According to rev-vdW-DF2, the band of the C-H stretch of CH bonded to two C and Hf (4 modes per cell) at the reacting site after the step O-H* + Hf(MeCp)2Me(OMe) → O-Hf(MeCp)Me(OMe)* + MeCpH on α-cristobalite SiO2(101) with 4.9 single silanols per nm² (1.6 nm² cell) (remark: the product may have lower forms) has a mean length of the stretching bonds of 1.090 Å.